Within optB88-vdW//rev-vdW-DF2, CH3C(C)CHC(CH3)CHO on Ru(10-11) (remark: the same calculation in rev-vdW-DF2 missed its lab check) is found to have an energy of formation from CH4(g), H2O(g) and H2(g) of 4.49 eV.